GGA-PBEsol run on Ru cluster with 3 atoms on θ-TaN(0001), the next N sites being fully occupied by NH, lowest in energy among the flat-lying isomers (remark: an idealized termination) finished: shortest Ru-Ru bond length in the cluster = 2.21 Å, d_min to surface H = 1.93 Å, net atomic charge summed over the cluster, Bader method = 0.87 e, net Hirshfeld spin moment of the cluster = 0.0 μ_B, cluster/support interaction energy with the isolated cluster kept at its adsorbed geometry (positive for attraction) = 3.50 eV